According to r²SCAN+rVV10, an F atom (in F5W; bonded to W; one of 5 alike) of reacted WF6 (split into CH3F5W (with CH3 from the slab, with no bond to the surface) and F (on Si)) on SiO₂(101) (α-cristobalite, 4.9 Si–CH₃ nm⁻²) (coverage 0.61 × 10¹⁴ cm⁻²) (remark: other products may be lower) has a F–W bond length of 1.86 Å and a height relative to the topmost heavy atom of the surface before adsorption of 2.3 Å.
At the DFT-PBEsol level, B1 LaBi (remark: without dispersion, so weakly bound layers or chains may lie too far apart) shows a lattice parameter along the a axis of 6.558 Å. In experiments on it, a = 6.57 Å (NaCl type (B1)).
According to dielectric-dependent range-separated hybrid r²SCAN, titanium substituting for tungsten next to one hydrogen adatom in free-standing monolayer 2H-WSe₂ has a stable defect charge q (EF = midgap) of -1 e, an upper limit of the stable charge-state range of 1 e and a most negative stable charge state of -1 e.
At the HSE06-D3(BJ)//r²SCAN+rVV10 level, the etch step H(g) → H (on its neighbour Ge), with the surface's Ge-Ge parted (the first reaction of H• near the Ge-Ge back bond of (*Ge)2(*GeCl)GeCl) on dimer-reconstructed Ge(100)-(2×1) surface with each dimer atom capped by one Cl (surface unit cell of 1.28 nm²) (remark: not checked against measurements) shows an initial-state adsorption energy E_ads (negative values indicate binding) of -0.02 eV and a reaction energy ΔEr from the isolated reactants to the product of -0.98 eV.